Within transition-state theory on HSE06-D3(BJ)//r2SCAN+rVV10, the reaction Si-H* + MoCl5 → Si-Cl* + MoHCl4 on α-cristobalite SiO2(101) surface with 4.9 Si-H groups per nm² (surface cell area 1.63 nm², p = 10 Pa) (remark: r2SCAN+rVV10 missed its lab check on sticking probabilities) is found to have an E_a(from adsorbed state, 250 °C) in the Arrhenius rate law of 0.75 eV, a log10 of the rate constant from the adsorbed state in s⁻¹ at 250 °C of 4.7, a log10 of the reverse rate constant in s⁻¹ at 250 °C of 0.8 and a log10 of the probability of reaction per gas-surface collision at 250 °C of -7.0.
The reaction N-H* + Hf(NMe2)4 → N-Hf(NMe2)3* + HNMe2 (Hf(NMe2)4 = tetrakis(dimethylamido)hafnium) at a full inhibitor layer of methanesulfonic acid (bound by MeSO3H + NH2* → CH3SO3* + NH3; 3.4 per nm²), less one molecule per cell, on amorphous Si3N4 film surface with NH2 and NH site densities of 4.3 and 4.3 nm⁻², respectively (surface cell area 1.16 nm², p = 10 Pa) was studied in transition-state theory on ωB97M-V//r2SCAN+rVV10 (remark: not checked against measurements; its edge-sharing tetrahedra may be unusually reactive; one patch of a glass that a learned potential made; the slab has a lower form; with estimated vibrations), where its E_a(from adsorbed state, 250 °C) in the Arrhenius rate law equals 1.29 eV, its log10 of the rate constant from the adsorbed state in s⁻¹ at 250 °C equals 0.7, its log10 of the reverse rate constant in s⁻¹ at 250 °C equals 8.4 and its log10 of the probability of reaction per gas-surface collision at 250 °C equals -13.8.